| Compound | System | Functional | Remark | Transition level below conduction band (+1/-1) [eV] |
|---|---|---|---|---|
| F_O defect in amorphous InGaZnO₄ | at an O site originally bonded to Zn at 1.96 Å, In at 2.03 Å, In at 2.08 Å | hybrid DFT (HSE06) | a learned potential made the glass; not checked against measurements; one site in one model; the ion has left its site, so it's more like an interstitial near a neutral vacancy; includes a lasting rearrangement of the glass | -0.02 |